r²SCAN predicts that Va_Si in Pd2Si (palladium silicide) (P-62m, hexagonal) (remark: not checked against measurements; the vibrations may not be converged with the k-points; the crystal distorts easily, so it may depend on the cell; may be far off, as the crystal is nearly unstable) has a ν* (Vineyard), ∥ c of 4.5 THz.

RPBE//r²SCAN+rVV10 predicts that the reaction Br* + H* → HBr(g) (recombinative desorption) at two neighbouring rebonded atoms at a step's foot (Si-Br and Si-H) on otherwise Cl-covered Si(001)-2×1 with rebonded SB steps (4.73 nm² cell) (remark: not checked against measurements) has a reaction energy ΔE_r to the isolated products of 2.73 eV, a reaction energy, final state = products on the surface before desorption of 2.62 eV and an energy of desorption of the gaseous product of 0.11 eV.

TASK predicts that P≡O3 in place of •Si≡O3 near the {0001} 4H-SiC–SiO2 interface (4.6 Å into a-SiO2 from interface 1, SiO2/4H-SiC(0001) (Si face)) (remark: one site in one model; one charge is only metastable; the same calculation in HSE06 missed its lab check) has an ε(+1/0) − E_VBM, 4H-SiC of -0.53 eV.

transition-state theory on optB88-vdW//r²SCAN+rVV10 gives the reaction O-H* + acetone → O-(acetone·H)* on amorphous Al2O3 with 7.2×10¹⁴ OH/cm² (in-plane cell area 1.11 nm², pressure of the gas 10 Pa) (remark: r2SCAN+rVV10 missed its lab check on sticking probabilities; includes a surface proton's move; one patch of a glass that a learned potential made; the product can fall back, so it assumes a further step that takes 1 s; the slab has a lower form; with estimated vibrations) a log₁₀ of the net reaction rate per surface site (s⁻¹) at 150 °C, side reactions ignored of -17.3, a log₁₀ of the net reaction rate per surface site (s⁻¹) at 250 °C, side reactions ignored of -16.9, a log₁₀ of the net reaction rate per surface site (s⁻¹) at 350 °C, side reactions ignored of -16.7 and a log₁₀ of the net reaction rate per surface site (s⁻¹) at 450 °C, side reactions ignored of -16.5.

HSE06-D3(BJ)//r²SCAN+rVV10 predicts that the reaction C4H12NSi* + H2 → C4H13NSi + H* at a full inhibitor layer of bis(dimethylamino)dimethylsilane (bound by SiMe2(NMe2)2 + H* → SiC4H12N* + C2H7N; 2.0 per nm²) on amorphous TiO2 with 4.1 OH per nm² (1.46 nm² cell) (remark: r2SCAN+rVV10 missed its lab check on layers' densities and losses; one patch of a glass that a learned potential made; the saddle covers only part of the step) has a barrier height measured from the adsorbed state of 2.07 eV and a TS energy relative to separated reactants of 1.98 eV.

LDA predicts that polar orthorhombic (Pca21) HfO2 with Mo on 12.5% of the cation sites and compensating vacancies on 6.25% of the cation sites (stress-free, one quasi-random Hf26Mo4O64 cell, uniform polarization reversal with the polar and spacer layers swapping roles) (remark: the same calculation in r2SCAN+rVV10 missed its lab check; real films switch at far lower fields) has an intrinsic coercive field from the maximum slope of the switching path, forward of 17.0 MV/cm and an intrinsic coercive field for backward switching, from the steepest slope of the energy path of 11.1 MV/cm.

DD-r²SCAN gives a vacancy of Hf next to interstitial H in HfO2 (Pca21) (in its lowest form at each charge) (remark: not checked against measurements) an E(-1/-3) - E_VBM of 2.02 eV, a d(E_T − E_V)/dp, -1/-3 level of 8 meV/GPa and a pressure coefficient of the (-1/-3) transition level relative to the conduction band, as depth below the CBM of 3 meV/GPa.

CCSD(T)//ωB97X-D3(BJ) predicts that the splitting of a free NiCl2(AsH3) molecule into neutral NiCl(AsH3) and Cl fragments (remark: not checked against measurements) has a BDE at 0 K of 2.87 eV.

ωB97X-D3(BJ) gives gaseous Hf(CH2SiMe3)Cl3⁺ (doublet, rearranged, cation of: trichloro(trimethylsilylmethyl)hafnium) a Hf partial atomic charge (Hirshfeld) of 0.64 e, a Hirshfeld charge q(Cl) per atom of -0.10 e, a Hirshfeld spin population ρ_spin(Hf) of 0.10 and a spin population (Hirshfeld) of each chlorine atom of 0.02.

r²SCAN on r²SCAN+rVV10 geometries gives a surface Ta atom (bonded to 5 N, and to O and N of the adsorbate; 0.2 Å below the adsorbate-free surface's top heavy atom) beside intact adsorbed N2O on clean, distorted cubic TaN(100) surface (coverage = 0.65/nm2) (remark: the thin slab distorts; the surface is metastable, as it has a lower form; at best metastable, as a reacted form is lower) a ground-state partial charge on Ta from Bader analysis of 2.33 e and an atoms-in-molecules (AIM) charge on Ta with the core vacancy present and its charge counted of 1.88 e.

rev-vdW-DF2 with HSE06 band edges gives As_i in baddeleyite (zirconium dioxide) (using elemental reference phases for the atomic chemical potentials) (remark: a lower state may be missing; not checked against measurements) a formation energy for E_F in the middle of the band gap of 3.85 eV and a favored charge state for the Fermi level at the gap center of 3 e.

r²SCAN+rVV10 with HSE06 band edges gives Sn_Te in ZnTe (zinc telluride) a ZPL energy for electron capture by the 0 charge state of 1.37 eV, a relaxation energy E_rel (electron capture, initial charge 0) of 0.25 eV, a mean phonon energy ħω for electron capture at q = 0 of 18 meV, a Huang–Rhys factor (lower bound) for electron capture in the 0 charge state of 13.7, a configuration-coordinate crossing-point barrier for electron capture by the 0 charge state of 1.24 eV and a PL FWHM (300 K, electron capture, initial charge 0) of 0.27 eV.

rev-vdW-DF2 gives bulk solid CdI2 (layered structure, space group P-3m1, 1 formula unit per primitive cell) (remark: this method missed its lab check on differences between like compounds; melting and decomposition are ignored; this functional's sublimation energies depend on the pseudopotentials) a log10 VP (Pa, 25 °C) of -9.8, a log10 VP (Pa, 300 °C) of 1.3, a log10 VP (Pa, 350 °C) of 2.3, a log10 VP (Pa, 400 °C) of 3.1 and a sublimation point at 1 Torr of 616 K.

PBEsol gives S substituting for Mo at the (114)[1-10] symmetric tilt grain boundary in C11b MoSi2 (one solute atom per 0.81 nm²) (remark: not checked against measurements; the solute relaxes over 1 Å off that site) a lowest segregation energy, referenced to a substitutional site in bulk MoSi2 (negative values favour segregation) of -2.08 eV.

r²SCAN gives oxygen vacancy in 2:1:1 amorphous In-Ga-Zn oxide (In:Ga:Zn cation ratio) (realization no. 8 of the 171-atom cell, electron chemical potential at the CBM, atomic reference ½O2) (remark: a learned potential made the glass; not checked against measurements) a formation energy E^f[X^q] of the lowest-energy site, q = +2 of 1.54 eV and a formation energy E^f[X^q] of the lowest-energy site, q = 0 of 2.61 eV.

LDA gives tetragonal (P42/nmc) HfO2 with Y on 12.5% of the cation sites and compensating vacancies on 3.12% of the O sites (clamped to the polar phase's (111) plane at 0% biaxial strain, in its own lowest orientation, one quasi-random Hf28Y4O62 cell) (remark: not checked against measurements; the tetragonal cell is distorted, and is tetragonal only on average) a one third of the trace of the optical dielectric tensor of 5.05.

RPBE//r²SCAN+rVV10 predicts that an inhibitor layer of HCOOH (bound by HCOOH → CHO2* + ½ H2) on Mo(110) (clean surface) (1.54 nm² supercell) (remark: r2SCAN+rVV10 missed its lab check on layers' densities and losses; the full layer is bonded otherwise than a lone molecule) has a saturation coverage θ_sat (filled until no sites remain or further molecules gain over 1.7 eV less than the first) of 7.2 molecules per nm².

optB88-vdW//r²SCAN+rVV10 gives W(CO)6 adsorbed on clean (100) surface of TiN (1.16 nm² supercell) (remark: not checked against measurements) a non-dissociative adsorption energy (negative if bound) of -1.37 eV.

PBEsol predicts that Pt_6 on clean GaN(10-10) (prior to any reaction with the substrate) (remark: the same calculation in r2SCAN+rVV10 missed its lab check; a larger cell may hold a lower, longer shape) has an energy of the heaped or upright form less the flat-lying form of -0.11 eV.

r²SCAN gives the Σ3 [1-10] (11-1)/(-1-15) asymmetrical tilt grain boundary in bcc tantalum a nearest-neighbour Ta–Ta spacing (minimum) of 2.58 Å.

r²SCAN+rVV10 gives Se-substitutional Al in freestanding ML 2H-WSe2 (remark: not checked against measurements) a formation energy when neutral (from fcc Al and solid Se) of 3.81 eV.

DLPNO-CCSD(T)/CBS//B3LYP-D4 plus ωB97M-V/SMD solvation with no outer waters gives the reaction [Sb(OH)4]⁻ + C2H4O2 ⇌ [Sb(C2H3O2)(OH)3]⁻ + H2O in aqueous solution (ligand, in any protonation state: acetate) (remark: not checked against measurements, and ωB97M-V/SMD's mean absolute error on binding constants is 8.1 log units) a decadic logarithm of K_eq at 25 °C of 8.4.

LAK + Landauer transport gives the (30-32) symmetric tilt grain boundary about the [1-210] axis in hcp Re (remark: the same calculation in r2SCAN missed its lab check) a resistance-area product of 1.25 fΩ m², a mean electron reflection probability of 57.4 % and a Landauer–Büttiker conductance per unit area of 0.4607 ×10¹⁵ S/m².

rev-vdW-DF2 predicts that the surface reaction O2(ad) → 2 O(ad) on Ir(111) with coadsorbed CH2CHCH2 (1.9 nm⁻²) (surface cell area 1.03 nm²) (remark: this method missed its lab check on clean surfaces' barriers; any barrier to entering the layer is left out) has a transition-state level on the energy profile, with the gas-phase reactant as zero of -1.66 eV.